scalar-relativistic r²SCAN run on two-atom system of uncharged H and Cl in free space, lowest-energy electronic solution found, interaction potential in units of the bare nucleus–nucleus Coulomb energy (remark: not checked against measurements) finished: screening function at r = 0.25 Å = 0.292, screening function at r = 0.3 Å = 0.248, screening function at r = 0.35 Å = 0.212, screening function at r = 0.4 Å = 0.179, screening function at r = 0.45 Å = 0.149, screening function at r = 0.5 Å = 0.122
ωB97X-D3(BJ) run on gaseous IrF(CO)3⁻, doublet, anion of: tricarbonylfluoroiridium finished: Ir–F distance = 2.020 Å, min. Ir-C distance (centre to ligand) = 1.824 Å, maximum Ir–C distance (central atom to ligand) = 1.921 Å, smallest angle between two Ir–C bonds at the same Ir atom = 92 °, largest ∠C–Ir–C = 176 °, minimum bond angle θ(C–Ir–F) = 88 °
r²SCAN ΔSCF on r²SCAN+rVV10 geometries run on clean a-InGaZnO4 slab, F atom (bonded to Zn and In of the surface) of reacted NF3 (split into NO (with O from the slab, on O), F (on In and Zn) and 2 × F (on Ga)), coverage 0.86 × 10¹⁴ cm⁻² (remark: its lab check passed, but had no case like this; one small patch, and a learned potential made the glass; other products may be lower) finished: F 1s XPS binding energy referred to the vacuum level of the surface before adsorption and calibrated to a single measured peak = 690.88 eV
r²SCAN ΔSCF on r²SCAN+rVV10 geometries run on bare Ir(111) slab, surface Ir atom (bonded to 9 Ir, and to O of the adsorbate; level with the adsorbate-free surface's top heavy atom) beside intact adsorbed iPrOH, coverage 0.98 × 10¹⁴ cm⁻² finished: Ir 4f7/2 core-level binding energy relative to E_F (calibrated against one experimental peak) = 60.65 eV, ΔBE(Ir 4f7/2) vs. the substrate peak = -0.16 eV, ΔBE_initial(Ir 4f7/2) vs. substrate peak = -0.18 eV, final-state term of ΔE_B(Ir 4f7/2) relative to the substrate peak = 0.02 eV
r²SCAN+rVV10 run on Hf0.5Zr0.5O2 (polar orthorhombic, No. 29) doped with La on 6.25% of cation sites and F on 3.12% of anion sites, σ = 0, single SQS configuration, Hf15Zr15La2O62F2 finished: one third of the trace of the static dielectric tensor at fixed strain = 23.6, clamped static relative permittivity along a (long axis) = 20.2, ε_22^S (static) = 25.2, static relative permittivity ε_r along the polar c-axis at constant strain = 25.3
PBEsol at r²SCAN's lattice run on cubic Y2O3 (Ia-3), Si on Y's site, charge +1, C2 symmetry, local vibrational mode: the highest of 4 (remark: its lab check passed, but had no case like this) finished: harmonic frequency = 754 1/cm
r²SCAN-D4//ωB97X-D3(BJ) run on gas-phase dissociative ionization e⁻ + 4-MeOC6H4NH2 → C6H6N (SMILES Nc1cc[c]cc1) + OCH3⁺ (rearranged) + 2 e⁻, parent molecule: 4-methoxyaniline finished: thermodynamic energy threshold E_thr at 0 K = 11.40 eV
transition-state theory on rev-vdW-DF2//r²SCAN+rVV10 run on hydroxylated α-cristobalite SiO2(101) with 4.9 single silanols per nm², reaction O-HfCl3* + MeNH2 → O-HfCl2(NHMe)* + HCl (co-reactant's ligand exchange; following O-H* + HfCl4 → O-HfCl3* + HCl; the grafted Hf is bonded to one O and one OH of the surface), periodic surface cell, 1.63 nm² (remark: r2SCAN+rVV10 missed its lab check on barriers; a lower path may exist; the products lie above the transition state; the saddle may be that of another motion) finished: log10 r (r in s⁻¹ per free site), from the gas phase at 1 Torr and 300 °C = -2.4, log10 r (r in s⁻¹ per free site), from the gas phase at 1 Torr and 400 °C = -1.5, log10 of the rate constant in s⁻¹ from the adsorbed state at 100 °C = -9.1, log10 of the rate constant in s⁻¹ from the adsorbed state at 200 °C = -4.0, log10 of the rate constant in s⁻¹ from the adsorbed state at 300 °C = -0.7, log10 of the rate constant in s⁻¹ from the adsorbed state at 400 °C = 1.6
transition-state theory on RPBE with rev-vdW-DF2's prefactor run on a single H adatom on bare θ-TaN(0001), ending in Ta (remark: the same calculation in r2SCAN+rVV10 missed its lab check on barriers) finished: surface-diffusion hop rate per path, lowest-barrier direction, 25 °C = 5.2e+07 s⁻¹, surface-diffusion hop rate per path, lowest-barrier direction, 100 °C = 6.7e+08 s⁻¹, surface-diffusion hop rate per path, lowest-barrier direction, 250 °C = 1.3e+10 s⁻¹, surface-diffusion hop rate per path, lowest-barrier direction, 400 °C = 6.6e+10 s⁻¹
PBEsol on HSE06 geometries run on ordered Hf0.5Zr0.5O2 (#7), Cu_Hf defect, polar orthorhombic phase, Hf and Zr in alternate (001) planes, charge -1, spin 1, about C1 symmetry, nucleus: Cu with 5 O at 1.93 to 2.09 Å, part of the defect and with the most spin (remark: transition-metal guests' couplings missed their lab check; the orbital term is left out, and may be large) finished: axial hyperfine parameter b of copper-63 (A∥ = a_iso + 2b) = 20.1 MHz
B3LYP-D4/C-PCM run on first transition state in the aqueous cleavage of the Ga-O bond of Ga(OH)2(H2O)-OIn(OH)2(H2O) (a cluster model of an oxide of In, Ga, Zn or Sn, such as IGZO or ITO) by HF2⁻, 3 further explicit waters, etchant at 1 mol/L, a path on which the metal first binds the new group; at this point: Ga-F forms finished: Ga(central)–O(leaving) bond length = 1.895 Å, imaginary frequency (absolute value) = 100 1/cm, Ga-F distance (forming bond) = 2.442 Å, angle of the bond being formed to the leaving-group bond = 81 °
HSE06 run on diamond cubic Si, V_Si-Cl_i associate, minimum-energy configuration at every charge state (remark: a charge isn't stable at this strain) finished: formation energy relative to the unstrained crystal at -2% biaxial strain in the (001) plane, most stable orientation, defect charge +2, Fermi energy at the valence band edge = 256 meV, formation energy relative to the unstrained crystal at +2% biaxial strain in the (001) plane, most stable orientation, defect charge +2, Fermi energy at the valence band edge = 91 meV
r2SCAN run on substitutional fluorine impurity (F_O) in amorphous In-Ga-Zn-O of composition In:Ga:Zn = 1:3:6, O site, original bond lengths 1.87 Å (Ga) and 1.97, 2.05, 2.05 Å (Zn), Fermi energy at the CBM, relative to ½F2 and ½O2 (remark: a learned potential made the glass; not checked against measurements; one site in one model; in a larger cell the conduction band may take its electrons; the ion has left its site, so it's more like an interstitial near a neutral vacancy; includes a lasting rearrangement of the glass) finished: E_f (q = -1) = 1.01 eV
harmonic transition-state theory on r²SCAN+rVV10//rev-vdW-DF2 run on the reaction Al(Me-amd)(CH3)* → Al(Me-amd)* + CH3* on Ru(10-15), Me-amd: N,N'-dimethylacetamidinate (remark: the same calculation in rev-vdW-DF2 missed its lab check on barriers) finished: log10 k_fwd (s⁻¹) at 200 °C = 12.6, log10 k_fwd (s⁻¹) at 300 °C = 12.6, log10 k_fwd (s⁻¹) at 400 °C = 12.5, log10 k_b (s⁻¹ per site, unit coverages) at 300 °C = 8.4
r²SCAN + T-matrix and Boltzmann transport run on monoclinic HfO2, Nb_Hf defect, q = +1, defect density 1×10²⁰ cm⁻³, RTA at 300 K, without phonon-carrier scattering (remark: this method missed its lab check on dopants that give free carriers; the defect's scattering is probably a little low; the host's anharmonic force constants fit less well than usual) finished: frequency at which the cumulative κ_L reaches 50% of its total = 2.3 THz, phonon MFP Λ at κ_cum/κ_L = 50% = 42 nm
RPBE//rev-vdW-DF2 run on reaction Mo(acac)* + O* → Mo(CH3C(O)CC(CH3)O)* + OH* on Mo(110), acac: acetylacetonate (remark: the barrier may be far too high, as the path may not begin at the reactant's lowest pose) finished: activation barrier with respect to the separately adsorbed reactants = 1.94 eV